When interstitial B in zinc-blende GeSi (space group F-43m) (ordered model, charge +1, no free-carrier scattering, 1e20 defects/cm³) is calculated with PBEsol (partly with r2SCAN force constants) + T-matrix and Boltzmann transport (remark: the same calculation in r2SCAN missed its lab check on dopants that give free carriers; from a small supercell, whose images affect the defect strongly; the real, disordered material conducts heat much less well), the reduction of the lattice thermal conductivity at 300 K is 35 % and the added thermal resistivity at 300 K is 5.0 m K/kW.
When substitutional bromine on the carbon site in 4H-SiC (4H phase, 1×10²⁰ cm⁻³ defects on C h sites, charge state +3, without free-carrier scattering, orientationally averaged) is calculated with PBEsol (partly with r2SCAN force constants) + T-matrix and Boltzmann transport (remark: the same calculation in r2SCAN missed its lab check on dopants that give free carriers; the defect's scattering is probably a little low; from a small supercell, whose images affect the defect strongly), the reduction of the lattice thermal conductivity at 300 K is 64 % and the added thermal resistivity at 300 K is 4.1 m K/kW.